Computed values

HSE06 predicts that Al6SbPAs4 [No. 8] (remark: doubtful: it includes the strain energy of another functional's geometry) has an excess enthalpy over a mechanical mixture of Imm2 Al3PAs2 and Imm2 Al3SbAs2 of 9.672 meV/atom.